Calculated properties

| Formula | Symmetry | Theory | Average volume per atom [Å³/atom] |
|---|---|---|---|
| InGaB5Sb7 | R3m | DFT-r2SCAN | 22.1 |